Q: What does WC give for YMnCuP2 in I-4m2 (remark: not the ground state)?
A: The V/N is 14.5 Å^3/atom.

Task: estimate the MACE-MPA-0 (machine-learned potential) result for NbMnSb in P4/nmm.
Answer: V/N 18.0 Å^3/atom